Calculated properties

When the etch step (*N)(*O)2SiF + HF(g) → (*N)(*O)SiF2 + *OH (HF breaking the Si-O back bond) on NH2/OH/NH-terminated a-Si2N2O (1.7, 3.4 and 3.4 groups/nm², respectively) (reactive Si (initial bond lengths to F, O, O, N of 1.59, 1.62, 1.62, 1.70 Å), scission of the 1.62 Å bond, 1.18 nm² supercell) is calculated with HSE06-D3(BJ)//r2SCAN+rVV10 (remark: r2SCAN+rVV10 missed its lab check on barriers; a higher saddle may lie on the way; its edge-sharing tetrahedra may be unusually reactive; one patch of a glass that a learned potential made; one site of one small amorphous model; the surface is metastable, as it has a lower form), the activation barrier (from the adsorbed state) is 1.20 eV, the transition-state energy (relative to the separated reactants) is 0.45 eV and the reverse barrier is 0.76 eV.

When N-vacancy defect near the interface between SiO2 and GaN(1-100) (4.4 Å inside the GaN layer from interface no. 1, 4-fold Ga coordination) is calculated with TASK (remark: one site in one model; the same calculation in HSE06 missed its lab check), the transition level above valence band of GaN (+1/0) is 2.52 eV and the transition level above valence band of GaN (0/-1) is 2.63 eV.

We ran r2SCAN on an O atom (bonded to 3 In and 1 Zn; 3.12 Å from the defect) at an O vacancy holding two H (charge +2; as one H on metal and a hydroxyl; the missing O was bonded to 3 In and 1 Zn; nearest metals Zn at 1.8 Å, In at 2.2 Å, In at 2.3 Å, In at 2.8 Å and In at 3.0 Å) in amorphous indium zinc oxide with an atomic In:Zn ratio of 1:1 (remark: such values missed their lab check; a learned potential made the glass) and found that its quadrupole coupling C_Q of ¹⁷O is -3.16 MHz and its field-gradient asymmetry η is 0.26.

When a Cl atom (bonded to Hf, and to 2 Mo of the surface) of intact adsorbed HfCp2Cl2 on O(2×1)/Mo(110) with threefold-hollow adsorption at θ_O = 0.5 (adsorption density 0.89 nm⁻²) is calculated with r2SCAN+rVV10, the bond length Cl-Hf is 2.78 Å, the shortest bond length Cl-Mo (to the surface) is 2.66 Å, the longest bond length Cl-Mo (to the surface) is 2.72 Å and the height above the adsorbate-free surface's top heavy atom is 1.2 Å.

We ran HSE06 on r2SCAN+rVV10 geometries on tetragonal (P42/nmc) Hf0.5Zr0.5O2 with Mg on 6.25% of the cation sites and Ta on 12.5% of the cation sites (stress-free, one quasi-random Hf13Zr13Ta4Mg2O64 cell) (remark: not checked against measurements; the tetragonal cell is distorted, and is tetragonal only on average) and found that its calculated band gap (counting any defect levels) is 5.17 eV.

When Ni(PF3)4* → Ni(PF3)3* + PF3* on C2H5-precovered (4.9 nm⁻²) Al/Ni-terminated NiAl(110) (in-plane cell area 1.64 nm²) is calculated with harmonic transition-state theory on optB88-vdW//rev-vdW-DF2 (remark: the same calculation in rev-vdW-DF2 missed its lab check on clean surfaces' barriers; no saddle was found on the path; may be too fast, as any rise to the separated fragments isn't counted), the log10 of the forward rate constant in s⁻¹ (200 °C) is 0.8, the log10 of the forward rate constant in s⁻¹ (300 °C) is 3.4, the log10 of the forward rate constant in s⁻¹ (400 °C) is 5.2 and the log10 of the reaction probability per collision from the gas (300 °C, if the layer doesn't block it) is -7.9.

We ran r2SCAN ΔSCF on Pt on Si's site next to interstitial Na in diamond cubic Si (Fd-3m) (charge +1, atom: Si with 3 Si at 2.30 to 2.51 Å, 1 Pt at 2.39 Å and 1 Na at 2.58 Å, 2.4 Å from the defect) (remark: such values missed their lab check; the ground state's spin is unsure; one k-point can split like atoms by about 0.3 eV; the frozen core may make Si's shifts 10 to 20% too large) and found that its initial-state part of the Si 2p shift (relative to the perfect crystal) is 0.66 eV.

We ran HSE06 (relaxed in HSE06) on F occupying the oxygen site in amorphous 4:1:1 In-Ga-Zn oxide (O site originally coordinated by Ga (1.82 Å) and two In (2.11 and 2.17 Å)) (remark: a learned potential made the glass; not checked against measurements; one site in one model) and found that its Fermi level, counted upwards from the conduction band minimum, at which the ion takes two electrons and parts into a neutral O vacancy and a distant ion (charge +1) is 0.66 eV.